Cs2 F5 Mo1 O1, film with its surfaces parallel to the (100) planes, ~10 Å slab cut parallel to {110} of the cubic parent structure, with Cl occupying the outermost F sites by PBEsol => E_vac − E_CBM 4.21 eV
ordered ZrSnS₃.₅Se₀.₅ (Pm), neutral Zr self-interstitial, 24-atom cell, chemical potentials of the pure elements by HSE06+D3(BJ) (remark: doubtful: it includes the strain energy of another functional's geometry) => formation energy -3.41 eV
Cl1 H1 Li2 (112̄0) surface (R3̄m), 8.3 Å thick film by r2SCAN => slab thickness between the outermost nuclei 7.263 angstrom, shortest interatomic distance 1.934 angstrom
Cr1 N5 Ti4 (R3̄m), O atom occupying a N lattice site (site 3 of 3), 6.67% O doping by r2SCAN => density of states within about 0.4 eV of the Fermi energy 0.380 states/eV per atom, DOS spin polarization near E_F -8.46 %, total spin magnetic moment of the cell 6.733 μ_B, maximum site-projected spin moment 2.408 μ_B
Ag5 Au7 (010) surface (C2/m), 13.0 Å thick film by HSE06 => density of states within about 0.2 eV of the Fermi energy 0.225 states/eV per atom
Bi1 Ir1 O4 (001) surface (P2₁/c), 7.3 Å thick film by r2SCAN => workfunction 5.34 eV
Nb3Rh7 (C2/m) by PBEsol => formation energy from the elements -0.51 eV atom⁻¹
N1 Pd1 V3 (R3̄m) by mBEEF => density of states within about 0.4 eV of the Fermi energy 0.951 states/eV per atom
ordered Hf₀.₅Zr₀.₅O₂ (Pc) by MACE-MPA-0 (machine-learned potential) => mean atomic volume 11.5 Å³/atom
Ca1 F8 Zn3 (Cm), neutral Zn-site vacancy (site 1 of 3), 36 atoms per supercell by r2SCAN+D3(BJ)-ATM (remark: doubtful) => total spin magnetic moment of the cell 2 μ_B
ordered Si₀.₅Ge₀.₅ (P4̄m2) by HLE16 => computed largest gap near E_F 1.061 eV, computed energy separation between the highest filled and lowest empty states 1.061 eV; vs measured: Si0.5Ge0.5 (alloy, amorphous): optical gap = 1.43 eV (film, hydrogenated a-Si,Ge:H, about 50 at.% Ge, magnetron sputtered, Tauc plot)
Co3NiPt4Se16 (P1) by r2SCAN+rVV10 => mean atomic volume 19.2 Å³/atom
C1 N4 Sc5 (I4/m) by r2SCAN => length of lattice vector a 7.189 angstrom, c-axis lattice parameter 4.508 angstrom, D_calc 4.174 g/cm³, ⟨d_NN⟩ 2.232 angstrom, shortest interatomic distance 2.227 angstrom
Cd3 S2 Se1 (010) surface (Fdd2), 12.5 Å thick film by HSE06 => ionization potential 6.49 eV
Te4 W3 (101̄1) surface (R3̄), 14.1 Å thick film by r2SCAN+rVV10 (remark: doubtful: it includes the strain energy of another functional's geometry) => surface formation energy 0.44 J m-2
Al2 Co1 Si2 (010) surface (C2/m), 5.5 Å thick film by r2SCAN => workfunction 4.81 eV
Mg2RhNiSb2 (Ibam), (010) surface, 12.4 Å film by r2SCAN => density of states within about 0.2 eV of the Fermi energy 0.631 states/eV per atom
ordered Zr₀.₅Ti₀.₅NiGe (R3m), Nb atom occupying a Zr lattice site, 1 out of 4 by HSE06 => computed largest gap near E_F 0.790 eV, computed energy separation between the highest filled and lowest empty states 0.000 eV
ordered Ti₂In₀.₅Ga₀.₅ (110) surface (C2/m), 11.4 Å thick film by mTASK => density of states within about 0.2 eV of the Fermi energy 0.686 states/eV per atom
ordered In₀.₅Al₀.₅B₂N₃ (P3m1), Pb atom occupying an Al lattice site, 1 out of 4 by LDA (remark: doubtful) => total spin magnetic moment of the cell 0.000 μ_B, maximum site-projected spin moment 0.000 μ_B
ordered P₂Se₁.₅S₁.₅ (P2₁) by rev-vdW-DF2 (remark: doubtful: it relaxed to a cell whose proportions differ from the given one's by over 8%) => mean atomic volume 23.2 Å³/atom
ordered ZnW₀.₅Mo₀.₅N₂ (112̄0) surface (P6̄m2), 7.2 Å thick film by PBEsol => surface formation energy 2.68 J m-2
B2 La1 N1 Rh2 (I4/mmm) by PBEsol+DMFT => largest long-lived d-shell local moment in the paramagnetic state 0.000 μ_B, maximum equal-time d-shell moment 1.226 μ_B
MnCo2 (Cmcm), (010) surface, 12.7 Å film by mBEEF (remark: doubtful) => magnetization M 2.24 μ_B/atom
Nb2 Se3, Ta atom occupying a Nb lattice site (site 1 of 2) in a sheet, 1 out of 14 by r2SCAN+D3(BJ)-ATM (remark: doubtful) => workfunction 5.29 eV
ordered Sn₀.₅Si₀.₅SSe (P1) by r2SCAN+D3(BJ) => hole conductivity effective mass (directional harmonic mean) 0.563 m0
Ge4SnSiN8 (R3m) by SevenNet-0 (machine-learned potential) => bulk modulus K 216 GPa
Si10 Ti1 W4 (I4/mmm), Cr atom occupying a W lattice site (site 1 of 2), 25% Cr doping by r2SCAN => length of lattice vector a 3.177 angstrom, c-axis lattice parameter 39.17 angstrom, avg. dopant–NN distance (10 neighbors) 2.536 angstrom, ΔV_atom/V_atom -2.464 %
Hf2 Mo1 Pt1 (Fm3̄m), Zr atom occupying a Hf lattice site, 12.5% Zr doping by revTPSS => density of states within about 0.4 eV of the Fermi energy 0.433 states/eV per atom
La1 O4 Ta1 (101) surface (I4₁/a), 9.7 Å thick film by r2SCAN => computed band-gap energy 4.71 eV
ordered Zr₀.₅Ti₀.₅N (101̄0) surface (P3̄m1), 6.3 Å thick film by HSE06 => workfunction 3.87 eV
Nb1 Pd14 Sc1 (P4/mmm) by r2SCAN => density of states within about 0.4 eV of the Fermi energy 0.912 states/eV per atom